Task: estimate the LDA result for an ordered Mg<sub>0.5</sub>Cd<sub>0.5</sub>Te(11-20) slab (No. 156) (4.6-Å-thick slab).
Answer: electron affinity 3.23 eV

Q: What does PBE give for an ordered Cd<sub>0.5</sub>Zn<sub>0.5</sub>S<sub>0.5</sub>Se<sub>0.5</sub>(11-20) slab (No. 156) (8.2-Å-thick slab)?
A: The electron affinity is 4.07 eV.

Task: estimate the HSE06 result for a neutral Sb vacancy in a sheet of BiSbSeTe2 (35-atom cell) (remark: doubtful).
Answer: electron affinity 5.53 eV

In the lab, BN (cubic, F-43m) shows an electron affinity of -0.3 eV.
Q: What does vdW-DF-cx give for a two-dimensional crystal of boron nitride (No. 187) (2L) (remark: doubtful)?
A: The electron affinity is 1.78 eV.

Q: What does PBE give for a lanthanum yttrium oxide(11-20) slab (No. 164) (5.6-Å-thick slab) (remark: doubtful: the cell's symmetry or starting geometry may have kept it from a lower structure)?
A: The electron affinity is 1.38 eV.

Task: estimate the LDA result for an ordered K<sub>0.6</sub>Na<sub>0.4</sub>Cl(100) slab (No. 71) (8.3-Å-thick slab).
Answer: electron affinity 1.43 eV

Q: What does r²SCAN give for a Be<sub>3</sub>ZnS<sub>2</sub>Te<sub>2</sub>(11-20) slab (No. 160) (5.8-Å-thick slab)?
A: The electron affinity is 3.88 eV.

Task: estimate the PBE0@PBE result for a silver thiophosphate(100) slab (No. 31) (3.8-Å-thick slab).
Answer: electron affinity 2.93 eV